DFT results

TASK predicts that an O vacancy with one extra N atom near the interface between (001)-oriented bixbyite In2O3 and an amorphous Al2O3 overlayer (7.3 Å away from interface 1, within the bixbyite In2O3) (remark: one site in one model; includes a wider rearrangement of the stack; the same calculation in HSE06 missed its lab check) has a (+3/+2) charge-transition level measured from the valence-band top of bixbyite In2O3 of 0.40 eV.